Formula & Space group & System & Theory & Remark & Electron affinity χ [eV] \\
\hline
Ge2SbBiS5 & P3m1, trigonal & 2D sheet, N = 2 layers & r2SCAN+rVV10 & doubtful & 5.15 \\